## hafnon (hafnium orthosilicate), complex of La replacing Hf and Y replacing Hf, charge 0, spin 1, about C1 symmetry
DD-PBE0 on HSE06 geometries results
remark: the defect's images may have set the spin's place
N↑ − N↓ summed over all Hf atoms: -0.03 electrons
N↑ − N↓ summed over all La atoms: 0.02 electrons
N↑ − N↓ summed over all O atoms: 2.05 electrons
N↑ − N↓ summed over all Si atoms: -0.04 electrons
N↑ − N↓ summed over all Y atoms: 0.00 electrons

## HZO in Pc, complex of Mg replacing Hf and an O vacancy, polar orthorhombic phase, Hf and Zr in alternate (001) planes, charge +1, spin 1/2, on the O site with 2 Hf and 1 Zr at a mean 2.11 Å, about C1 symmetry
DD-PBE0 on HSE06 geometries results
remark: this charge is never the stable one
N↑ − N↓ summed over all Hf atoms: 0.00 electrons
N↑ − N↓ summed over all Mg atoms: 0.00 electrons
N↑ − N↓ summed over all O atoms: 1.03 electrons
N↑ − N↓ summed over all Zr atoms: -0.03 electrons

## ferroelectric orthorhombic hafnia, Ta replacing Hf, charge 0, spin 1/2, about C1 symmetry
r2SCAN on HSE06 geometries results
remark: the electron may be partly the host's own
N↑ − N↓ summed over all Hf atoms: 0.09 electrons
N↑ − N↓ summed over all O atoms: 0.24 electrons
N↑ − N↓ summed over all Ta atoms: 0.68 electrons

## monoclinic zirconium dioxide, complex of Hf replacing Zr and Nb replacing Zr, charge -1, spin 1, about C1 symmetry
hybrid DFT (HSE06) results
N↑ − N↓ summed over all Hf atoms: 0.00 electrons
N↑ − N↓ summed over all Nb atoms: 1.47 electrons
N↑ − N↓ summed over all O atoms: 0.41 electrons
N↑ − N↓ summed over all Zr atoms: 0.12 electrons